First-principles data

We ran WC on zinc-blende AlAs (F-43m) (-1% biaxial strain in the (001) plane) and found that its calculated Eg (direct) is 1.796 eV. When unstrained AlAs (F-43m) is measured, the smallest direct gap is 3.02 eV (298 K, at zone centre).